* SnB2TiS6 (R-3): r2SCAN lowest optical phonon frequency at Γ (imaginary shown as negative) 45.78 cm⁻¹
* RbScTe2 (P63/mmc, No. 194), -0.8% biaxial strain in the (0001) plane: PBEsol volume 32 Å3/atom
* Cd2Sn2As2BiSb (C2): BEEF-vdW (remark: doubtful: it includes the strain energy of another functional's geometry) ΔE_mix vs. I212121 CdSnAsSb and I212121 CdSnAsBi 0.959 meV per atom
* NbMo2Si6 (C222, No. 21), -1% biaxial strain in the (001) plane: rMS-RPBEl near-Fermi-level density of states (DOS, window half-width ≈ 0.2 eV) 0.279 states/eV per atom
* Ca2CuN2 (I4/mmm): PBEsol lowest optical phonon frequency at Γ (imaginary shown as negative) 168.5 cm⁻¹, ab-plane electron-phonon resistivity at 300 K 24.24 micro-ohm cm, phonon resistivity ρ_ph parallel to c at T = 300 K 30.13 micro-ohm cm, λ_e-ph 0.182, electron MFP at 300 K 7.855 nm
* NaLiRaSnSe4 (I-4, No. 82): DD-PBE0 computed band gap E_g 3.2 eV
* MoNiAl2 (Fm-3m, No. 225), +2% biaxial strain in the (001) plane: LDA near-Fermi-level density of states (DOS, window half-width ≈ 0.2 eV) 0.884 states/eV per atom, ⟨v_F⟩ 3.646 10⁵ m/s, mean in-plane stress σ_∥ (positive = tensile) 4.356 GPa
* Ag2Cu (I4/mcm, No. 140): EAM (force field) lowest optical phonon frequency at Γ (imaginary shown as negative) 63.70 cm⁻¹